crystal, symmetry, system, theory, remark, mean phonon-defect scattering rate (2 THz) [ns⁻¹], mean phonon-defect scattering rate (3 THz) [ns⁻¹], mean phonon-defect scattering rate (4 THz) [ns⁻¹], mean phonon-defect scattering rate (6 THz) [ns⁻¹], mean phonon-defect scattering rate (8 THz) [ns⁻¹], mean phonon-defect scattering rate (12 THz) [ns⁻¹]
4H-SiC, P63mc, "interstitial Mo, 4H polytype, neutral, 1e20 defects/cm³", r2SCAN + T-matrix and Boltzmann transport, this method missed its lab check, 1.1, 7.0, 30, 260, 220, 190